| Compound | Space group | Case | Functional | Remark | Result |
|---|---|---|---|---|---|
| tetragonal Ag2Cu2TiTe4 | I-42m | ε_biax = -0.75% in the (001) plane | WC | - | calculated band gap 1.0 eV |
| rhombohedral Lu2Y2GaN5 | R-3m | - | r2SCAN | - | E_f -1.6 eV per atom |
| rhombohedral Cu5Si | R32 | - | HSE06 | without LO-TO splitting | highest phonon wavenumber at q = 0 (without LO–TO splitting) 265 cm-1 |
| Al3P2As | P3m1 | - | LDA | - | conduction-band effective mass 0.31 m_0 |
| tetragonal Ta2VRh | P4/mmm | - | rSCAN | doubtful: it includes the strain energy of another functional's geometry | E_f -0.3 eV per atom |
| LiYSe2 | P3m1 | - | v2-sregTM | - | calculated band gap 2.3 eV |
| Ag4Au4Se3S | Cm | - | PBEsol | - | largest normal-mode wavenumber at the simulation cell's Brillouin-zone center 306.7 cm-1 |
| orthorhombic BaCdF4 | Cmcm | fixed BaMgF4 cell | r2SCAN | - | lowest optical phonon frequency at Γ (imaginary shown as negative) -105.9 cm-1; ε∞ (isotropic average) 2.629; static refractive index n(0) averaged over directions 1.621 |
| In5Ga2P3Bi4 | R3m | - | PET-MAD-S 1.6 (machine-learned potential) | - | B0 44 GPa |
| trigonal VWP2 | P-3m1 | - | PBEsol+DMFT | - | maximum long-time d-shell magnetic moment in the paramagnetic phase 0.157 μ_B; instantaneous d-shell moment (maximum over sites) 1.845 μ_B; quasiparticle mass enhancement 1.164 |
| monoclinic ordered Ge0.875Si0.125 | Cm | shear strain of +4.5% between the [100] and [010] directions | LDA | - | calculated band gap 0.0 eV |
| rhombohedral In3Ga3AlP7 | R3m | - | PBEsol | - | mh* (harmonic average over directions) 0.237 m_0 |
| tetragonal Zn2AgGa | P4/mmm | - | r2SCAN | - | density of states N(E) averaged over approximately EF ± 0.2 eV 0.289 states/eV per atom; unscreened plasma energy averaged over polarisation directions 9.843 eV; intraband plasma frequency ωp (E ∥ ab) 10.17 eV; intraband plasma energy for polarisation parallel to the c axis 9.151 eV; mean ρ0 × λ over crystal directions 7.492 10⁻¹⁶ Ω m²; (ρλ)_ab 6.915 10⁻¹⁶ Ω m² |
| cubic TiTaWPt | F-43m | - | PET-MAD-S 1.6 (machine-learned potential) | - | longitudinal sound velocity vl (polycrystalline) 4.502 km/s; speed of sound (shear waves, polycrystal) 2.327 km/s; elastic Debye temperature θD 307.6 K |
| CaBiO3 | R3 | at 15 GPa | r2SCAN | - | volume per atom 13 A^3/atom |
| monoclinic Cs2AcLaS3O | Pm | - | r2SCAN | - | average distance from the O site to its 3 nearest neighbors 2.475 angstrom |